Simulation summary

crystal & space group & system & method & E_vac − E_VBM [eV] \\
\hline
KInS2(11-20) surface & R-3m, rhombohedral & 3.9 Å film & DFT (PBE) & 5.33 \\
zinc-blende HfC & F-43m & (110) surface, 14.1 Å film & DFT (PBEsol) & 3.17 \\